tetragonal ordered Cd₀.₄Zn₀.₆Te (I4̄m2)
functional: LDA
compression modulus: 52 GPa

Cd3HgS2Se2 (Cm)
functional: PET-OMAD-S+D3(BJ) (machine-learned potential)
compression modulus: 59 GPa

rock-salt LiBr (Fm3̄m)
functional: PET-MAD-S 1.6 (machine-learned potential)
compression modulus: 28 GPa
lab value: bulk modulus 23.8 GPa

CrSi2-type TaGe₂
functional: PBE
compression modulus: 150 GPa

Nb5VAs2 (P-4m2)
functional: PET-OMAD-S (machine-learned potential)
compression modulus: 169 GPa

bcc Fe (Im-3m)
functional: EAM (force field)
compression modulus: 166 GPa
lab value: bulk modulus 168.3 GPa (300 K)

tetragonal ordered BiOBr₀.₂₅Cl₀.₇₅ (I4mm)
functional: PBE+D3(BJ)
compression modulus: 51 GPa

orthorhombic MnCo₃ (Pmmm)
functional: PBE
compression modulus: 181 GPa

tetragonal ordered Pt₂Si₀.₅Ge₀.₅ (I4₁/amd)
functional: PET-OMat-S (machine-learned potential)
compression modulus: 185 GPa

monoclinic CoCu₂ (C2/m)
functional: MACE-MPA-0 (machine-learned potential)
compression modulus: 149 GPa

orthorhombic ordered AlP₀.₂₅As₀.₇₅ (Pmm2)
functional: GFN1-xTB (tight binding)
compression modulus: 69 GPa

monoclinic ordered Cd₀.₇₅Hg₀.₂₅Te₀.₅S₀.₅ (Cm)
functional: Stillinger-Weber (force field)
compression modulus: 51 GPa